We ran TPSS on the N_B defect in hexagonal B2Ti (1 in every 16 substituted) (remark: doubtful: it includes the strain energy of another functional's geometry) and found that its substitution energy E_sub is 3.02 eV.
When the V_Ba^{0} defect (site 1 of 2) in barium manganese tantalum oxide (Ba4MnTaO8) (Cmmm, no. 65) (28-atom supercell) is calculated with r²SCAN, the total magnetization of the cell is 6 μB and the largest single-site spin moment (m_max) is 2.786 μB.
We ran HSE on the (11-20) surface of Ca5Mg intermetallic (P-6m2, no. 187) (slab thickness = 3.8 Å) and found that its electronic density of states near the Fermi level (within about 0.2 eV) is 1.097 states/eV per atom.
We ran r²SCAN+D3(BJ) on NbS4Te4W3 (Pm, no. 6) and found that its electronic density of states near the Fermi level (within about 0.4 eV) is 0.371 states/eV per atom.
When Y substituting for Sn in A15 Mo3Sn (Pm-3n) (1 in 8) is calculated with GGA-PBEsol, the electronic density of states near the Fermi level (within about 0.4 eV) is 0.596 states/eV per atom.
When the Li_Na^{0} defect in H2LiNaS2 (C2, no. 5) (24-atom supercell) is calculated with PBEsol+D3, the calculated largest spacing between adjacent energy levels near the Fermi level is 3.250 eV and the calculated ε(lowest unoccupied) − ε(highest occupied) is 3.250 eV.
We ran HSE on the (001) surface of BBaCuSe3 (C2/m, no. 12) (slab thickness = 14.1 Å) and found that its surface formation energy is 0.11 J/m2.
When the Zn_Au defect (site 1 of 3) in Y4PtAu3 intermetallic (Pmm2, no. 25) (1 in every 12 substituted) is calculated with SG4, the electronic density of states near the Fermi level (within about 0.4 eV) is 0.700 states/eV per atom.